Calculated properties

## orthorhombic Ni2Pd4Ge3 (Amm2)
DFT (PBEsol) results
mean density of states in a window of roughly ±0.4 eV centred on EF: 0.406 states/eV per atom
excess enthalpy over a mechanical mixture of P-62m Pd2Ge and P-62m Ni2Ge: 76.88 meV/atom

## monoclinic InGaS2Se (Cm), (010) slab, 5.7-Å-thick slab
HSE06 hybrid DFT results
IP: 6.60 eV

## Ca2AlBiO6 (P21/c), (010) surface, 8.4 Å film
TM results
IP: 5.84 eV

## orthorhombic K2Pd3Te4 (Fmmm), (001) slab, 13.5-Å-thick slab
r²SCAN+SOC results
calculated min. direct gap: 0.825 eV

## hP12-tungsten diboride, Al-for-B substitution (Al_B) (site 2 of 3), sublattice concentration 1/32
HSE06 hybrid DFT results
mean density of states in a window of roughly ±0.4 eV centred on EF: 0.221 states/eV per atom

## LaAuZn2Ge (I4mm), (100) surface, 4.2 Å film
r2SCAN meta-GGA results
mean nearest-neighbour (NN) spacing: 2.650 Å
extent of the slab's atomic coordinates along the surface normal: 2.347 Å
shortest interatomic distance: 2.515 Å

## orthorhombic Gd2ZrO5 (Cmcm), (001) slab, 16.3-Å-thick slab
HSE06 hybrid DFT results
net magnetic moment μ: 1.75 μB/atom

## hexagonal ZnWN2 (P6_3mc)
r2SCAN meta-GGA results
mean density of states in a window of roughly ±0.4 eV centred on EF: 0.040 states/eV per atom